1. BaSrGaGe [Amm2]: DFT (r2SCAN) calculated E_gap 0.00 eV
2. Ba4MgS5 [No. 166]: DFT (r2SCAN) (remark: without LO-TO splitting) maximum zone-center phonon frequency (no LO-TO splitting) 291 cm^-1
3. Zr2HfIn3 [No. 123]: DFT (PBEsol) average volume per atom 21.1 A^3/atom
4. SrLi2PtPb [No. 107]: DFT (r2SCAN) calculated density 7.245 g/cm³, mean nearest-neighbor separation 2.832 angstrom, cell length a 4.148 angstrom, mean Li-site bond distance (CN = 8) 2.878 angstrom